We ran EAM (force field) on Ag3Au3Cu [No. 44] and found that its volume is 16 Å³ per atom. We ran rVV10 on Bi2SSe2 [No. 12] and found that its volume is 29 Å³ per atom.